DFT results

DFT (r2SCAN) run on yttrium orthoaluminate(001) (#62), film thickness 10.3 Å finished: E_vac − E_CBM = 2.14 eV
DFT (r2SCAN) run on TlInSe, film with its surfaces parallel to the (100) planes, ~11 Å thick, indexed on the ordered crystal's axes, outermost Tl replaced by K finished: E_vac − E_CBM = 1.80 eV
DFT-PBEsol run on InGa4PAs4(010) (#44), film thickness 4.0 Å finished: E_vac − E_CBM = 3.82 eV
sX-LDA run on CsHgFCl2(010) (#11), film thickness 9.0 Å (remark: doubtful: the cells may differ in a second way, such as a distortion that only some of them made, so their differences needn't come from the stated change) finished: E_vac − E_CBM = 3.40 eV
DFT (r2SCAN) run on ordered GeS0.5Te0.5(110) (#11), film thickness 9.9 Å finished: E_vac − E_CBM = 4.26 eV
PBEsol+U run on NiTaO4(110) (#109), film thickness 11.6 Å finished: E_vac − E_CBM = 6.92 eV
DFT-PBEsol run on KAcSeTe(11-20) (#160), film thickness 9.3 Å finished: E_vac − E_CBM = 2.36 eV
DFT-PBEsol run on CsRbBr2F2(100) (#107), film thickness 6.2 Å finished: E_vac − E_CBM = 3.54 eV
DFT-PBEsol run on InAl3As3Sb (R3m), (11-20) surface, 4.2 Å film finished: E_vac − E_CBM = 3.77 eV
DFT (r2SCAN) run on In2Al2AsSb3 (P1), (010) surface, 6.6 Å film finished: E_vac − E_CBM = 4.62 eV
HLE16 run on SrMg5P4 (P-3m1), (11-20) surface, 8.4 Å film finished: E_vac − E_CBM = 2.99 eV
hybrid DFT (HSE06) run on iron(II) selenate(100) (#31), film thickness 11.9 Å (remark: not the ground state) finished: E_vac − E_CBM = 4.17 eV
hybrid DFT (HSE06) run on aluminum oxide(001) (#15), film thickness 11.6 Å finished: E_vac − E_CBM = 1.89 eV [experimental value: Al2O3 (phase not stated): electron affinity 1.92 eV]
DFT-PBEsol run on lithium niobite(11-20) (#160), film thickness 8.7 Å finished: E_vac − E_CBM = 2.85 eV
r2SCAN+rVV10 run on Pb2CdS3(100) (#44), film thickness 10.6 Å finished: E_vac − E_CBM = 4.14 eV
DFT-PBEsol run on SnGe5(010) (#11), hydrogen-terminated film, 4.1 Å thick finished: E_vac − E_CBM = 3.20 eV
r2SCAN+D3(BJ) run on KIrS2(11-20) (#166), film thickness 9.3 Å finished: E_vac − E_CBM = 3.12 eV
HSEsol run on MgZn2S2Se (Imm2), (100) surface, 11.7 Å film finished: E_vac − E_CBM = 3.34 eV
r2SCAN+rVV10 run on σ-nickel(II) pyrophosphate(010), film thickness 14.7 Å (remark: not the ground state) finished: E_vac − E_CBM = 5.03 eV
DFT (r2SCAN) run on NiAs-type BaO (P63/mmc), (10-10) surface, 13.0 Å film finished: E_vac − E_CBM = 0.53 eV [experimental value: BaO (Fm-3m): electron affinity 1.3 eV]
DFT (LDA) run on Ba2SnTe3(11-20) (#164), film thickness 11.9 Å finished: E_vac − E_CBM = 3.09 eV
HISS run on In3Ga5Se4S4 (Pm), sheet, 1 layer (remark: doubtful) finished: E_vac − E_CBM = 3.76 eV
hybrid DFT (HSE06) run on potassium hexafluoroiridate(V) (#166), (11-20) surface, film thickness 11.4 Å finished: E_vac − E_CBM = 7.02 eV
hybrid DFT (HSE06) run on SrMgH4(010) (#36), film thickness 19.9 Å finished: E_vac − E_CBM = 1.66 eV
TASK run on Sn2Pt2SSe7 (Cm), sheet, 1 layer (remark: doubtful) finished: E_vac − E_CBM = 4.51 eV
DFT (LDA) run on Zr2TiO6 (P42/mnm), (100) surface, 9.5 Å film finished: E_vac − E_CBM = 4.92 eV
DFT-PBEsol run on SrCoAsO6 (P312), (11-20) surface, 4.9 Å film finished: E_vac − E_CBM = 6.17 eV
HLE16 run on CuBiO3, film with its surfaces parallel to the (001) planes, thickness: approx. 13 Å, indexing: ordered cell finished: E_vac − E_CBM = 6.33 eV
hybrid DFT (HSE06) run on scheelite-type LLF(101), film thickness 9.2 Å finished: E_vac − E_CBM = 1.32 eV
HSE06+D3 run on Sn2Mo2S5Se3 (#8), 2D form, 1-layer (remark: doubtful) finished: E_vac − E_CBM = 4.92 eV
DFT (r2SCAN) run on InSnI3(110) (#12), film thickness 8.6 Å finished: E_vac − E_CBM = 3.40 eV
rVV10 run on tin sesquisulfide (#11), 2D form, 2-layer finished: E_vac − E_CBM = 4.97 eV [experimental value: Sn2S3 (Pnma): electron affinity 3.56 eV (single crystal, 300 K, XPS and IPES)]